Computed values

amorphous InGaZnO4, O atom (bonded to 1 In, 1 Ga and 2 Zn at 1.86 to 2.20 Å), defect-free, quenched sample 6 by r2SCAN with semicore states (remark: such values missed their lab check; a learned potential made the glass) → ¹⁷O C_Q -2.87 MHz